First-principles data

Calculations on AlMo₂Sc (P4mm, tetragonal) with DFT (r2SCAN) yield a shear modulus G of 89.5 GPa, a Young modulus of 222 GPa, a Poisson's ratio σ of 0.24, a density of 6.45 g cm⁻³, a modulus of hydrostatic compression of 138 GPa and an A^U of 0.45.

With DFT (r2SCAN), we obtain for GeLaPtSi (Cmcm, orthorhombic) a shear modulus G of 56.8 GPa, a Young modulus of 146 GPa, a Poisson's ratio σ of 0.29, a density of 8.86 g cm⁻³, a modulus of hydrostatic compression of 114 GPa and an A^U of 0.06.

With r2SCAN+rVV10, we obtain for CrSnTe₃ (P2₁/m, monoclinic) a shear modulus G of 15.1 GPa, a Young modulus of 39.3 GPa, a Poisson's ratio σ of 0.30, a density of 6.33 g cm⁻³, a modulus of hydrostatic compression of 31.1 GPa and an A^U of 1.8.

Calculations on EuMgSi (Pnma, orthorhombic) with DFT (r2SCAN) yield a shear modulus G of 36.8 GPa, a Young modulus of 88.6 GPa, a Poisson's ratio σ of 0.21, a density of 4.76 g cm⁻³, a modulus of hydrostatic compression of 49.6 GPa and an A^U of 0.60.

With DFT (r2SCAN), we obtain for Sc2PtAg (P4/mmm) a shear modulus G of 38.3 GPa, a Young modulus of 103 GPa, a Poisson's ratio σ of 0.35, a density of 8.68 g cm⁻³, a modulus of hydrostatic compression of 112 GPa and an A^U of 0.31.

Calculations on CaGaPd₂Si (P4/nmm, tetragonal) with DFT (r2SCAN) yield a shear modulus G of 29.6 GPa, a Young modulus of 81.2 GPa, a Poisson's ratio σ of 0.37, a density of 6.45 g cm⁻³, a modulus of hydrostatic compression of 105 GPa and an A^U of 0.51.

Calculations on Ag₂CaGa₂ (I4/mmm, tetragonal) with DFT (r2SCAN) yield a shear modulus G of 18.2 GPa, a Young modulus of 50.2 GPa, a Poisson's ratio σ of 0.38, a density of 6.41 g cm⁻³, a modulus of hydrostatic compression of 65.4 GPa and an A^U of 1.2.

Calculations on F₇RhZn (Imma, orthorhombic) with DFT (r2SCAN) yield a shear modulus G of 15.0 GPa, a Young modulus of 36.3 GPa, a Poisson's ratio σ of 0.21, a density of 3.82 g cm⁻³, a modulus of hydrostatic compression of 10.9 GPa and an A^U of 4.7.

With DFT (r2SCAN), we obtain for Y2IrPt3Ga4 (P-4m2) a shear modulus G of 31.5 GPa, a Young modulus of 88.1 GPa, a Poisson's ratio σ of 0.40, a density of 11.3 g cm⁻³, a modulus of hydrostatic compression of 147 GPa and an A^U of 1.4.

Calculations on Ir₂MoTi₃ (Cmmm, orthorhombic) with DFT (r2SCAN) yield a shear modulus G of 107 GPa, a Young modulus of 277 GPa, a Poisson's ratio σ of 0.30, a density of 11.5 g cm⁻³, a modulus of hydrostatic compression of 228 GPa and an A^U of 0.15.

With DFT (r2SCAN), we obtain for BaMoO₆Pd (P312, trigonal) a shear modulus G of 35.3 GPa, a Young modulus of 94.1 GPa, a Poisson's ratio σ of 0.33, a density of 5.32 g cm⁻³, a modulus of hydrostatic compression of 88.5 GPa and an A^U of 1.1.

With DFT (r2SCAN), we obtain for LaGdO3 (Pnma) a shear modulus G of 58.0 GPa, a Young modulus of 153 GPa, a Poisson's ratio σ of 0.32, a density of 7.24 g cm⁻³, a modulus of hydrostatic compression of 136 GPa and an A^U of 0.18.

With DFT (r2SCAN), we obtain for BaCaMgO₈Si₂Sr (P3m1, trigonal) a shear modulus G of 69.0 GPa, a Young modulus of 172 GPa, a Poisson's ratio σ of 0.25, a density of 4.40 g cm⁻³, a modulus of hydrostatic compression of 112 GPa and an A^U of 0.19.

With DFT (r2SCAN), we obtain for Ta3Nb4Au (Pmmm) a shear modulus G of 55.7 GPa, a Young modulus of 152 GPa, a Poisson's ratio σ of 0.37, a density of 12.9 g cm⁻³, a modulus of hydrostatic compression of 191 GPa and an A^U of 0.10.

With r2SCAN+U, we obtain for Cu8Fe2O5(PO4)4 (C2) a shear modulus G of 52.3 GPa, a Young modulus of 135 GPa, a Poisson's ratio σ of 0.29, a density of 4.33 g cm⁻³, a modulus of hydrostatic compression of 100 GPa and an A^U of 0.31.

With DFT (r2SCAN), we obtain for WCrFe (Imma) a shear modulus G of 112 GPa, a Young modulus of 290 GPa, a Poisson's ratio σ of 0.29, a density of 12.7 g cm⁻³, a modulus of hydrostatic compression of 230 GPa and an A^U of 0.22.

Calculations on SrMgNiZn2 (Imm2) with DFT (r2SCAN) yield a shear modulus G of 20.4 GPa, a Young modulus of 54.0 GPa, a Poisson's ratio σ of 0.33, a density of 4.93 g cm⁻³, a modulus of hydrostatic compression of 51.1 GPa and an A^U of 0.41.

Calculations on NaPuW2O8 (I-4) with DFT (r2SCAN) yield a shear modulus G of 29.3 GPa, a Young modulus of 77.8 GPa, a Poisson's ratio σ of 0.33, a density of 7.93 g cm⁻³, a modulus of hydrostatic compression of 75.3 GPa and an A^U of 1.2.

With DFT (r2SCAN), we obtain for As₂Au (C2/c, monoclinic) a shear modulus G of 22.6 GPa, a Young modulus of 61.3 GPa, a Poisson's ratio σ of 0.35, a density of 8.78 g cm⁻³, a modulus of hydrostatic compression of 57.6 GPa and an A^U of 2.6.

Calculations on La₄P₃Te (P6₃/mmc, hexagonal) with r2SCAN+rVV10 yield a shear modulus G of 41.6 GPa, a Young modulus of 105 GPa, a Poisson's ratio σ of 0.26, a density of 5.52 g cm⁻³, a modulus of hydrostatic compression of 73.1 GPa and an A^U of 0.25.

With DFT (r2SCAN), we obtain for CPdV₂ (P6₃/mmc, hexagonal) a shear modulus G of 99.1 GPa, a Young modulus of 259 GPa, a Poisson's ratio σ of 0.31, a density of 7.80 g cm⁻³, a modulus of hydrostatic compression of 223 GPa and an A^U of 0.31.

With DFT (r2SCAN), we obtain for AsCa₂Cu₂Sb (P6̄m2, hexagonal) a shear modulus G of 41.9 GPa, a Young modulus of 103 GPa, a Poisson's ratio σ of 0.23, a density of 5.16 g cm⁻³, a modulus of hydrostatic compression of 59.1 GPa and an A^U of 0.52.

Calculations on Co4RhGa5 (P4/mmm) with DFT (r2SCAN) yield a shear modulus G of 92.1 GPa, a Young modulus of 238 GPa, a Poisson's ratio σ of 0.29, a density of 9.48 g cm⁻³, a modulus of hydrostatic compression of 190 GPa and an A^U of 0.39.

With DFT (r2SCAN), we obtain for CuInS₄Si (I4̄, tetragonal) a shear modulus G of 23.6 GPa, a Young modulus of 60.7 GPa, a Poisson's ratio σ of 0.29, a density of 3.64 g cm⁻³, a modulus of hydrostatic compression of 46.9 GPa and an A^U of 1.2.

Calculations on Ta4FeAl (P4/mcc) with DFT (r2SCAN) yield a shear modulus G of 106 GPa, a Young modulus of 268 GPa, a Poisson's ratio σ of 0.27, a density of 13.5 g cm⁻³, a modulus of hydrostatic compression of 193 GPa and an A^U of 0.09.

With DFT (r2SCAN), we obtain for La6NiGe2S14 (P3) a shear modulus G of 32.5 GPa, a Young modulus of 83.2 GPa, a Poisson's ratio σ of 0.28, a density of 4.56 g cm⁻³, a modulus of hydrostatic compression of 63.1 GPa and an A^U of 0.11. Experiment gives La6NiGe2S14 (hexagonal, P63) a density of 4.626 g/cm³ (calculated from X-ray cell).

With DFT (r2SCAN), we obtain for MgPd₄V (P4/mmm, tetragonal) a shear modulus G of 56.3 GPa, a Young modulus of 150 GPa, a Poisson's ratio σ of 0.33, a density of 9.28 g cm⁻³, a modulus of hydrostatic compression of 147 GPa and an A^U of 1.3.

With DFT (r2SCAN), we obtain for Ca2Cu2ZrS5 (C2/m) a shear modulus G of 32.2 GPa, a Young modulus of 82.5 GPa, a Poisson's ratio σ of 0.28, a density of 3.93 g cm⁻³, a modulus of hydrostatic compression of 60.3 GPa and an A^U of 1.1.

With DFT (r2SCAN), we obtain for Al₂In₄La₃ (C2/m, monoclinic) a shear modulus G of 35.1 GPa, a Young modulus of 87.3 GPa, a Poisson's ratio σ of 0.24, a density of 6.35 g cm⁻³, a modulus of hydrostatic compression of 51.5 GPa and an A^U of 3.1.

Calculations on Au₈Sn (Immm, orthorhombic) with DFT (r2SCAN) yield a shear modulus G of 11.2 GPa, a Young modulus of 32.7 GPa, a Poisson's ratio σ of 0.46, a density of 17.3 g cm⁻³, a modulus of hydrostatic compression of 137 GPa and an A^U of 0.61.

With DFT (r2SCAN), we obtain for BHKO₉P₂Sc (P1̄, triclinic) a shear modulus G of 33.3 GPa, a Young modulus of 83.7 GPa, a Poisson's ratio σ of 0.26, a density of 2.79 g cm⁻³, a modulus of hydrostatic compression of 53.9 GPa and an A^U of 1.2.

Calculations on HfZr2Ru5Si2 (P4/mbm) with DFT (r2SCAN) yield a shear modulus G of 118 GPa, a Young modulus of 301 GPa, a Poisson's ratio σ of 0.27, a density of 9.76 g cm⁻³, a modulus of hydrostatic compression of 218 GPa and an A^U of 0.09.